Calculated properties

- CoTiS2 (Pnma): r2SCAN meta-GGA Co 3d PDOS at EF (states/eV/Co atom) 0.46, Ti 3d PDOS at EF (states/eV/Ti atom) 0.20, S 3p PDOS at EF (states/eV/S atom) 0.072
- Au8AlGe2 (Immm): r2SCAN meta-GGA DOS at EF with SOC 0.28 per eV per atom